Calculated properties

With HSE06, we obtain for Sn substituting for Al (next to 6 Al, 1 Pt and 7 Rh) in Rh5PtAl6 (space group C2/m) (1 in 18) a mean density of states in a window of roughly ±0.4 eV centred on EF of 0.217 states/eV per atom.
Calculations on CuMn2GeO6 (space group R3, no. 146) with r2SCAN yield a cell volume per atom of 9.9 A^3/atom.
With GAM, we obtain for a neutral Se interstitial in YTlSeTe (space group R3m) (28-atom cell, from the pure elements) (remark: doubtful: it includes the strain energy of another functional's geometry) a formation enthalpy of 1.17 eV.
Calculations on Ga-site Pb (site 2 of 3) in Sc3ZnGa2 (space group P-3m1, no. 164) (1 in 12) with r2SCAN yield a unit-cell edge length a of 4.743 Å, a c lattice constant of 11.63 Å, an avg. dopant–NN distance (8 neighbors) of 2.993 Å and a volume change per atom of 1.716 %.
Calculations on a neutral Co-site vacancy in HfCoAl2 (space group P4/mmm, no. 123) (32-atom cell, from the pure elements) with HSE06 (remark: doubtful: it includes the strain energy of another functional's geometry) yield a formation enthalpy of 1.23 eV.
Calculations on the Ca5Ag4Zn(101) surface (space group P4/mmm, no. 123) (3.6 Å film) with LDA yield a workfunction of 3.19 eV.
Calculations on a neutral Ag vacancy in Ag2CuTiS4 (space group I-42m) (40-atom cell, from the pure elements) with HSE06 (remark: doubtful: it includes the strain energy of another functional's geometry) yield a formation enthalpy of 1.61 eV.
Calculations on neutral Ag on the Ni site (site 3 of 3) in PtNi6AgAl8 (space group Cmmm, no. 65) (32-atom cell, from the pure elements) with r2SCAN yield a formation enthalpy of 1.69 eV.
Calculations on Hg2Zn4SeTe5 (space group Cm) with HSE06 yield a calculated widest DOS gap near the Fermi level EF of 1.102 eV and a calculated gap between the highest occupied and lowest unoccupied levels of 1.102 eV.
With HSE06, we obtain for the (11-20) surface of CdGa2HfO6 (space group P-3m1) (3.4 Å film) a mean nearest-neighbor separation of 1.911 Å, a distance between the top and bottom atomic planes of the slab of 2.342 Å and a minimum interatomic distance of 1.786 Å.
With HSE03, we obtain for the (110) surface of FePt4Zn (space group P4/mmm) (3.9 Å film) a mean density of states in a window of roughly ±0.2 eV centred on EF of 0.446 states/eV per atom, a spin polarisation near the Fermi level of -3.61 % and a largest atomic spin magnetic moment of 3.575 μ_B.
Calculations on As-site S in ordered ZnSiP1.5As0.5 (space group C2, no. 5) (1 in 4) with PET-OMat-S (machine-learned potential) yield a substitution energy E_sub of -0.12 eV.
With HSE06, we obtain for the TaPt4(101) surface (space group I4/m, no. 87) (13.3 Å film) a mean density of states in a window of roughly ±0.2 eV centred on EF of 0.484 states/eV per atom.
With PBEsol+DMFT, we obtain for Sc2FeSi2 (space group C2/m, no. 12) a largest lasting magnetic moment of any d shell in the paramagnetic regime of 0.236 μ_B, a largest instantaneous d-electron local moment of 1.729 μ_B and a quasiparticle mass enhancement of 1.159.
Calculations on In3Al4P2As5 (space group Cm, no. 8) with PBEsol yield a Voigt–Reuss–Hill shear modulus of 35.21 GPa, an isotropic Young's modulus in the Voigt–Reuss–Hill (VRH) scheme of 90.06 GPa, a ν_VRH of 0.279, an empirically estimated Vickers hardness of 5.317 GPa, a speed of sound (longitudinal, polycrystalline) of 5.133 km s⁻¹ and a polycrystalline transverse sound velocity of 2.842 km s⁻¹.
Calculations on the (11-20) surface of TiNb3C2P2 (space group P3m1) (6.5 Å film) with HSE06 (remark: doubtful: it includes the strain energy of another functional's geometry) yield a specific surface energy of 2.72 J m-2.
With PBEsol, we obtain for Ta3Mo2 (space group I4/mmm, no. 139) a mean density of states in a window of roughly ±0.2 eV centred on EF of 0.821 states/eV per atom, a Voigt–Reuss–Hill shear modulus of 74.19 GPa, an isotropic Young's modulus in the Voigt–Reuss–Hill (VRH) scheme of 201.5 GPa, an elastic constant C11 of 382.3 GPa, an elastic constant C12 of 161.7 GPa and an elastic constant C13 of 168.6 GPa.
With TPSSh, we obtain for Cu10In5B5AsS19 (space group P1, no. 1) a calculated widest DOS gap near the Fermi level EF of 1.188 eV, a calculated gap between the highest occupied and lowest unoccupied levels of 0.458 eV and a largest atomic spin magnetic moment of 0.184 μ_B.
Calculations on the HfRhPtIn(100) surface (space group I-4m2, no. 119) (8.4 Å film) with LDA yield a workfunction of 4.26 eV.
Calculations on the Sc3Ir2Cu(110) surface (space group P4/mmm, no. 123) (6.7 Å film) with HSE06 yield a mean density of states in a window of roughly ±0.2 eV centred on EF of 0.493 states/eV per atom.
With HSE06, we obtain for N-site S (next to 1 As) in Mg2AsN3 (space group Cmc21, no. 36) (1 in 24) a calculated widest DOS gap near the Fermi level EF of 2.728 eV, a calculated gap between the highest occupied and lowest unoccupied levels of 0.808 eV, a net spin magnetic moment per cell of 1 μ_B and a largest atomic spin magnetic moment of 0.215 μ_B.
Calculations on the (10-10) surface of PtAs (space group P63/mmc) (6.7 Å film) with r2SCAN yield a calculated band gap Eg of 0.00 eV.
With PET-OMat-S (machine-learned potential), we obtain for ordered Ag3PTe3.5S0.5 (space group Pm, no. 6) a bulk modulus K of 37 GPa.
With PBEsol, we obtain for the La2Si2O7(110) surface (space group C2/m, no. 12) (11.4 Å film) a conduction band minimum below the vacuum level of 1.40 eV.